First-principles data

BiNbS<sub>2</sub>Se<sub>2</sub>, two-dimensional structure, isotropic in-plane strain of +1.5% by revPBE (remark: doubtful) → E<sub>vac</sub> − E<sub>VBM</sub> 5.80 eV
rhombohedral ordered In<sub>1.5</sub>Al<sub>0.5</sub>O<sub>3</sub> in R32, R3 atomic arrangement with 38% mixed pairs by GGA-PBEsol → conduction-band effective mass 0.20 mₑ
orthorhombic ordered InP<sub>0.8</sub>Sb<sub>0.2</sub> in Imm2 by GGA-PBE → mean atomic volume 28.2 Å3/atom
trigonal TaWS<sub>2</sub>Se<sub>2</sub> in P3m1, (0001) biaxial strain, ε = -1.6% by PBE+D3(BJ) → perpendicular strain ε<sub>⊥</sub> along the (0001) normal 0.441 %
WMoSeS2Te, sheet, -0.8% uniaxial strain along a shortest lattice vector by GGA-PBEsol (remark: doubtful) → E<sub>vac</sub> − E<sub>VBM</sub> 5.97 eV
trigonal MgAl<sub>2</sub> in P-3m1 by DFT-LDA → lowest q = 0 optical phonon frequency ν<sub>opt</sub> (minus sign if imaginary) 129.5 cm⁻¹
tetragonal Bi<sub>2</sub>O<sub>2</sub>Se (bismuth oxyselenide) in I4/mmm by DFT-LDA → calculated lowest direct band-gap energy E<sub>dir</sub> 1.421 eV
half-Heusler IrMnSb in F-43m by TPSS → average DOS within approximately ±0.2 eV of the Fermi level 0.487 states/eV per atom, Fermi velocity averaged over the Fermi surface 4.249 10⁵ m/s, spin polarisation in the vicinity of the Fermi level 45.84 %, largest local spin magnetic moment μ<sub>spin</sub> 3.266 μB